At the r²SCAN level, Bi migration by the vacancy mechanism in TaN in P-62m (on Ta's site, paired with a vacancy of Ta) (remark: not checked against measurements; may not be converged with the cell's size) shows a solute-vacancy binding energy (positive if they attract) of 0.08 eV.

At the optB86b-vdW on r²SCAN geometries level, Ti migration by the vacancy mechanism in PtAl2 in Fm-3m (on Al's site, paired with a vacancy of Al) (remark: not checked against measurements) shows a solute-vacancy binding energy (positive if they attract) of 0.10 eV.

According to optB86b-vdW on r²SCAN geometries, vacancy-assisted Ir migration in MoN in Pnma, orthorhombic (Mo-site substitution plus Mo vacancy, b < c < a cell convention) (remark: not checked against measurements; the perfect host can distort, which makes this less sure) has a solute-vacancy binding energy (positive if they attract) of 0.58 eV.

According to optB86b-vdW on r²SCAN geometries, vacancy-assisted Ni migration in RuSi in Pm-3m, cubic (on the Si sublattice, in a pair with one Si vacancy) (remark: not checked against measurements; may not be converged with the cell's size) has a solute-vacancy binding energy (positive if they attract) of -0.11 eV.

At the PBEsol on r²SCAN geometries level, vacancy-assisted Sb migration in Ru2Al3 in I4/mmm, tetragonal (begun from Sb on an Ru site and an Ru vacancy, lowest pair configuration with Sb relocated to an Al site) (remark: not checked against measurements; the host rearranges differently round the pair and the lone vacancy) shows a solute-vacancy binding energy (positive if they attract) of 0.86 eV.

According to r²SCAN, vacancy-assisted Na migration in Mo3Si in Pm-3n, cubic (on the Mo sublattice, in a pair with one Mo vacancy) (remark: not checked against measurements) has a solute-vacancy binding energy (positive if they attract) of 1.04 eV.

According to r²SCAN, vacancy-assisted Au migration in Ni2Al3 in P-3m1, trigonal (on the Al sublattice, in a pair with one Al vacancy) (remark: not checked against measurements; the host rearranges differently round the pair and the lone vacancy; in the lowest pair an atom of Ni has filled the Al vacancy and left its own site empty) has a solute-vacancy binding energy (positive if they attract) of 0.23 eV.

At the r²SCAN level, vacancy-assisted Be migration in WC in P-6m2, hexagonal (on the W sublattice, in a pair with one W vacancy) (remark: not checked against measurements; may not be converged with the cell's size; the host rearranges differently round the pair and the lone vacancy) shows a solute-vacancy binding energy (positive if they attract) of 1.09 eV.

According to r²SCAN, vacancy-assisted Ge migration in NbSi2 in P6_222, hexagonal (on the Si sublattice, in a pair with one Si vacancy) (remark: not checked against measurements) has a solute-vacancy binding energy (positive if they attract) of 0.17 eV.

According to PBEsol on r²SCAN geometries, vacancy-assisted Cd migration in NiSi in Pnma, orthorhombic (Si-substitutional, in a pair with V_Si, axes chosen so that c > a > b) (remark: not checked against measurements) has a solute-vacancy binding energy (positive if they attract) of 0.03 eV.

At the PBEsol on r²SCAN geometries level, vacancy-assisted Be migration in Ni3Si in Pm-3m, cubic (on the Ni sublattice, in a pair with one Ni vacancy) (remark: not checked against measurements) shows a solute-vacancy binding energy (positive if they attract) of 0.03 eV.

At the r²SCAN level, vacancy-assisted Al migration in NbB2 in P6/mmm, hexagonal (on the Nb sublattice, in a pair with one Nb vacancy) (remark: not checked against measurements; the ideal crystal is unstable in this method) shows a solute-vacancy binding energy (positive if they attract) of 0.05 eV.